## beta-Si3N4, O interstitial next to a H interstitial, total spin moment of 1 μB in the -2 charge state and 0 μB in the -3 charge state, with a metastable structure in the -3 charge state
DD-r²SCAN results
remark: one charge is never the lowest (negative U); the pair isn't bound at some charges
mass-weighted displacement ΔQ between charge states -2 and -3: 2.64 amu^½ Å
maximum ionic displacement between the -2 and -3 charge states: 0.26 Å

## corundum (Al2O3), C interstitial, total spin moment of 0 μB in the +4 charge state and 1 μB in the +3 charge state, with a metastable structure in the +4 charge state
HISS results
remark: the same atoms are lower as another defect; an unsure charge correction
mass-weighted displacement ΔQ between charge states +4 and +3: 1.77 amu^½ Å
maximum ionic displacement between the +4 and +3 charge states: 0.27 Å

## zinc-blende Si0.5Ge0.5, Pd substituting for Si, ordered alloy, total magnetic moment 0 μB for q = 0 and 1 μB for q = -1
HISS results
remark: the same atoms are lower as another defect; the spin is unsure
mass-weighted displacement ΔQ between charge states 0 and -1: 4.99 amu^½ Å
maximum ionic displacement between the 0 and -1 charge states: 0.21 Å

## 4H-SiC, Be substituting for Si, at the h site of Si, total magnetic moment 1 μ_B for q = -1 and 0 μ_B for q = -2
DD-r²SCAN results
mass-weighted displacement ΔQ between charge states -1 and -2: 1.20 amu^½ Å
maximum ionic displacement between the -1 and -2 charge states: 0.26 Å